When an O atom (neighbours Ga at 1.91 Å (which has 4 O), Zn at 1.98 Å (4 O), Zn at 2.06 Å (4 O), In at 2.27 Å (5 O); 2.33 Å from the defect) at an O vacancy (charge +2; the missing O was bonded to 1 Ga and 2 Zn; nearest metals Zn at 2.2 Å, Ga at 2.3 Å, Zn at 2.5 Å, Zn at 3.1 Å and Ga at 3.7 Å) in a-InGaZnO4 (low density, 5.53 g/cc) (1 eV broadening, energy scale calibrated to ZnO's measured peak) is calculated with r2SCAN with half a core hole (remark: not checked against measurements; a learned potential made the glass), the peak absorption cross section at the oxygen K edge (1st peak out of 2) is 1.33 Mb and the O K-edge absorption cross section at the 2nd of 2 peaks is 0.45 Mb.

We ran r2SCAN+rVV10 on the reaction [C2H3O2]* + Ti(NMe2)4 → NMe2* + [C2H3O2]Ti(NMe2)3* (Ti(NMe2)4 = tetrakis(dimethylamido)titanium) at a full inhibitor layer of acetic acid (bound by AcOH → C2H3O2* + ½ H2; 7.6 per nm²), less one molecule per cell, on clean (0001) facet of Ru (1.57 nm² cell) and found that its QTAIM charge of the reacting Ru atom at the transition state is 0.07 e, its QTAIM charge of the reacting O atom at the transition state is -1.27 e, its QTAIM charge of the reacting Ti atom at the transition state is 2.09 e and its QTAIM charge of the reacting N atom at the transition state is -1.11 e.